Calculated properties

Crystal  Symmetry  Method  Cell volume per atom [A^3/atom]
Ba2TlNbO6  I4/m  DFT-PBEsol  14.7